Computed values

compound  symmetry  method  theoretical E_g [eV]
Al2B4N5P  R3  B3PW91  4.98
AgInSnTe3Se  P1  DFT-PBEsol  0.42